Computed values

We ran r2SCAN, for the best-conducting or the mean polarisation on neptunium sesquicarbide [No. 220] (remark: above a zero of ε1 at 2.25 eV that is too damped to count) and found that its ħω_p of the lowest plasmon (most conductive polarisation or polarisation average) is 16.26 eV. We ran r2SCAN+rVV10, for the best-conducting or the mean polarisation on Pt<sub>2</sub>InSb [No. 187] (remark: above a zero of ε1 at 5.25 eV that is too damped to count) and found that its ħω_p of the lowest plasmon (most conductive polarisation or polarisation average) is 14.71 eV. When NdNi2Si2 [I4/mmm] is calculated with r2SCAN+rVV10, for the best-conducting or the mean polarisation (remark: above a zero of ε1 at 2.13 eV that is too damped to count), the ħω_p of the lowest plasmon (most conductive polarisation or polarisation average) is 16.25 eV. We ran r2SCAN, for the best-conducting or the mean polarisation on Mo<sub>9</sub>Se<sub>11</sub> [No. 176] (remark: above a zero of ε1 at 0.87 eV that is too damped to count) and found that its ħω_p of the lowest plasmon (most conductive polarisation or polarisation average) is 21.64 eV. We ran PBEsol, for the best-conducting or the mean polarisation on RbOs<sub>2</sub>O<sub>6</sub> β-pyrochlore (wavelength: 633, thickness: 10) (remark: above a zero of ε1 at 0.23 eV that is too damped to count) and found that its ħω_p of the lowest plasmon (most conductive polarisation or polarisation average) is 2.16 eV. We ran r2SCAN+rVV10, for the best-conducting or the mean polarisation on Sc<sub>3</sub>Rh<sub>4</sub> [No. 148] (remark: above a zero of ε1 at 2.28 eV that is too damped to count) and found that its ħω_p of the lowest plasmon (most conductive polarisation or polarisation average) is 10.62 eV. When YPt<sub>2</sub>In [No. 194] is calculated with r2SCAN, for the best-conducting or the mean polarisation (remark: above a zero of ε1 at 2.87 eV that is too damped to count), the ħω_p of the lowest plasmon (most conductive polarisation or polarisation average) is 12.33 eV. We ran r2SCAN+rVV10, for the best-conducting or the mean polarisation on FeTi6N4 [Cmcm] (remark: above a zero of ε1 at 1.56 eV that is too damped to count) and found that its ħω_p of the lowest plasmon (most conductive polarisation or polarisation average) is 12.26 eV. When BiSc<sub>3</sub>Te<sub>2</sub> [No. 71] is calculated with r2SCAN, for the best-conducting or the mean polarisation (remark: above a zero of ε1 at 1.23 eV that is too damped to count), the ħω_p of the lowest plasmon (most conductive polarisation or polarisation average) is 16.13 eV. When Bi3AsSe2 [C2/c] (wavelength: 555, thickness: 200) is calculated with PBEsol, for the best-conducting or the mean polarisation (remark: above a zero of ε1 at 6.73 eV that is too damped to count), the ħω_p of the lowest plasmon (most conductive polarisation or polarisation average) is 16.64 eV. We ran r2SCAN, for the best-conducting or the mean polarisation on CaAg<sub>2</sub>Ga [No. 62] (remark: above a zero of ε1 at 0.81 eV that is too damped to count) and found that its ħω_p of the lowest plasmon (most conductive polarisation or polarisation average) is 9.53 eV. When Sc3SeS2 [Immm] is calculated with r2SCAN, for the best-conducting or the mean polarisation, the ħω_p of the lowest plasmon (most conductive polarisation or polarisation average) is 2.71 eV.